substitutional C on the Si site near the SiO₂/4H-SiC(11-20) interface (a-SiO₂ side, 2.0 Å from interface 2, local coordination 1 C + 3 O) was studied in DFT (r2SCAN) (remark: one site in one model; the same calculation in HSE06 missed its lab check), where its +1/0 trap level above the valence band edge of 4H-SiC equals 0.79 eV.